At the SevenNet-l3i5 (machine-learned potential) level, SnPbLa2O6 in R-3 shows a minimum optical phonon frequency ω_min at the Γ point (imaginary modes negative) of 69.38 cm⁻¹.
According to PBE+U, Mn2OS in R-3m (non-spin-polarized) has a density of states N(E) averaged over approximately E_F ± 0.4 eV of 0.839 states/eV per atom.